When intermetallic Y4ScAu5(110) surface (space group P4/mmm, No. 123) (film 7.4 angstroms in thickness) is calculated with HISS, the vacuum work function is 3.41 eV.